First-principles data

compound & space group & case & method & theoretical largest energy gap near the Fermi level [eV] & theoretical energy gap between occupied and unoccupied states [eV] \\
\hline
ordered Cs$_{0.5}$Rb$_{0.5}$LaO$_{2}$ & P$\bar{6}$m2 & Rb$_{Cs}^{0}$ center, simulation box of 32 atoms & HLE16 & 2.546 & 2.546 \\